NbTi₅C₂N₄ (P3m1, trigonal), neutral N vacancy (VN) (site 2 of 4), 48-atom supercell
functional: HSE12s
D(E) averaged from about 0.4 eV below to about 0.4 eV above EF: 0.277 states/eV per atom

IrCuLaGe₂ (I4̄m2, tetragonal), Rh-for-Ir substitution (RhIr), substitution level 1/5
functional: HSE03
D(E) averaged from about 0.4 eV below to about 0.4 eV above EF: 0.518 states/eV per atom

Al₈FeMn₇ (I4/mmm, tetragonal), dopants on nearby sites
functional: DFT-PBEsol
D(E) averaged from about 0.4 eV below to about 0.4 eV above EF: 0.860 states/eV per atom
spin polarisation near the Fermi level: -64.86 %
net μ_spin per cell: 27.14 μ_B
largest on-site spin moment: 2.163 μ_B

Ta3B2 (P4/mbm), Cl substituting for B, 1 in 12
functional: r²SCAN+SOC
D(E) averaged from about 0.4 eV below to about 0.4 eV above EF: 0.238 states/eV per atom

B27 titanium monosilicide, Pt-for-Si substitution (PtSi), substitution level 1/16
functional: DFT-r2SCAN
D(E) averaged from about 0.4 eV below to about 0.4 eV above EF: 0.482 states/eV per atom

Cu4MnSe4 (I-42m)
functional: DFT-PBEsol
D(E) averaged from about 0.4 eV below to about 0.4 eV above EF: 0.407 states/eV per atom
spin polarisation near the Fermi level: 65.31 %
largest on-site spin moment: 3.231 μ_B

Au₁₁CuSi₂ (Cm, monoclinic), dopants on nearby sites
functional: DFT-HSE06
D(E) averaged from about 0.4 eV below to about 0.4 eV above EF: 0.268 states/eV per atom

Sn₃Ge₄C (R3m, rhombohedral)
functional: DFT-PBEsol
D(E) averaged from about 0.4 eV below to about 0.4 eV above EF: 0.197 states/eV per atom
energy relative to the composition-weighted average of Sn₃Ge₅ and Sn₃C₅ in their P4̄3m forms: 99.79 meV per atom

In₃Ir (Pnma, orthorhombic)
functional: r²SCAN+SOC
D(E) averaged from about 0.4 eV below to about 0.4 eV above EF: 0.352 states/eV per atom

Sn₃TaS₂Se₆ (P2/m, monoclinic)
functional: rVV10
D(E) averaged from about 0.4 eV below to about 0.4 eV above EF: 0.285 states/eV per atom
Hill-averaged shear modulus GH: 17.55 GPa
polycrystalline Young's modulus (Hill): 44.81 GPa
νH: 0.277

Mo₃TaSe₆Te₂ (Cm, monoclinic)
functional: rev-vdW-DF2
D(E) averaged from about 0.4 eV below to about 0.4 eV above EF: 0.381 states/eV per atom

CSi₃ (Pmmn, orthorhombic)
functional: WC
D(E) averaged from about 0.4 eV below to about 0.4 eV above EF: 0.108 states/eV per atom

RhY₃Si₃ (P1̄, triclinic)
functional: DFT-r2SCAN
D(E) averaged from about 0.4 eV below to about 0.4 eV above EF: 0.548 states/eV per atom

Al₃ZrSc₁₂ (P4/mmm, tetragonal), neutral Al vacancy (VAl) (site 2 of 2), 32-atom supercell
functional: DFT-PBEsol
D(E) averaged from about 0.4 eV below to about 0.4 eV above EF: 1.436 states/eV per atom

UNi4Zn (F-43m), Cu substituting for Ni, 1 in 16
functional: DFT (LDA)
D(E) averaged from about 0.4 eV below to about 0.4 eV above EF: 1.353 states/eV per atom

Mn₄NbZr (F4̄3m, cubic), neutral Nb vacancy (VNb), 24-atom supercell
functional: DFT-r2SCAN
D(E) averaged from about 0.4 eV below to about 0.4 eV above EF: 0.905 states/eV per atom
spin polarisation near the Fermi level: 5.46 %
net μ_spin per cell: 27.69 μ_B
largest on-site spin moment: 2.556 μ_B

VNbTaN₃ (P3m1, trigonal), C-for-N substitution (C_N) (next to 3 Nb and 3 Ta), 8.33% C doping
functional: HSE12s
D(E) averaged from about 0.4 eV below to about 0.4 eV above EF: 0.215 states/eV per atom

In₂Zn (Fm3̄m, cubic), neutral antisite Zn on the In sublattice (ZnIn), 24-atom supercell
functional: DFT-HSE06
remark: doubtful
D(E) averaged from about 0.4 eV below to about 0.4 eV above EF: 0.305 states/eV per atom

Cu₃Ni₁₃ (Amm2, orthorhombic)
functional: DFT-PBEsol
D(E) averaged from about 0.4 eV below to about 0.4 eV above EF: 1.423 states/eV per atom
spin polarisation near the Fermi level: -56.11 %
largest on-site spin moment: 0.606 μ_B

Ti2SnS4Te2 (Cm)
functional: DFT (LDA)
D(E) averaged from about 0.4 eV below to about 0.4 eV above EF: 0.332 states/eV per atom

Al₂Ni₈RhNb (P4/mmm, tetragonal), Pt-for-Rh substitution (PtRh), substitution level 1/4
functional: SG4
D(E) averaged from about 0.4 eV below to about 0.4 eV above EF: 0.901 states/eV per atom

SnPd₅Ge (P4/mmm, tetragonal), neutral antisite Sn on the Pd sublattice (SnPd) (12-fold site), 28-atom supercell
functional: DFT-r2SCAN
D(E) averaged from about 0.4 eV below to about 0.4 eV above EF: 0.316 states/eV per atom

Ti2MnPt2PdAl2 (P-4m2)
functional: DFT-r2SCAN
D(E) averaged from about 0.4 eV below to about 0.4 eV above EF: 0.481 states/eV per atom

InPdCa (P31m, trigonal), Pt-for-Pd substitution (PtPd) (next to 3 Ca and 6 In), substitution level 1/9
functional: DFT (LDA)
D(E) averaged from about 0.4 eV below to about 0.4 eV above EF: 0.489 states/eV per atom